CeCoSiH (space group P4/nmm)
functional: r2SCAN
magnetization M: 0.01 Bohr magnetons per atom

Cs2CuAlCl6 (space group I-42m)
functional: HSE06
calculated min. direct gap: 4.62 eV

LiMgAs (space group F-43m)
functional: r2SCAN
density: 3.00 g/cc
formation energy with respect to competing phases: 325 meV per atom
atomization energy per atom: 2.62 eV/atom

CaBiO2I (space group Amm2)
functional: HSE06
calculated band gap: 2.75 eV